Calculated properties

With OFR2, we obtain for ZrNbV4 (F-43m) a theoretical energy gap of 0.00 eV.
With OFR2, we obtain for Zr2AgSi (P4/mmm) (using the Zr2AgAl cell parameters) a theoretical energy gap of 0.00 eV.
Calculations on TaNb2Mn3 (P4/mmm) with DFT-LDA yield a theoretical energy gap of 0.00 eV.
Calculations on W2GaSi3 (P4mm) with DFT (PBEsol) yield a theoretical energy gap of 0.00 eV.